First-principles data

bare C54-TiSi2(001), reaction HfCp(NMe2)3 → Hf(NMe2)3* + C5H5* (HfCp(NMe2)3 = (cyclopentadienyl)tris(dimethylamido)hafnium), 1.57 nm² cell by r2SCAN+rVV10 (remark: not checked against measurements; other bonds change too; the slab has a lower form) → final-state energy with products adsorbed, relative to reactants at infinite separation -2.38 eV
amorphous SiO2 with 4.1 OH per nm², reaction [C4H7O2]* + Ru(EtCp)2 → EtCp* + [C4H7O2]Ru(EtCp) (Ru(EtCp)2 = bis(ethylcyclopentadienyl)ruthenium) at a full inhibitor layer of butanoic acid (bound by nPrCOOH + OH* → C4H7O2* + H2O; 3.4 per nm²), 1.45 nm² cell by ωB97M-V//r2SCAN+rVV10 (remark: not checked against measurements; one patch of a glass that a learned potential made; the separated products may be too high; the slab has a lower form) → reaction energy from the separated reactants to the separated products 3.31 eV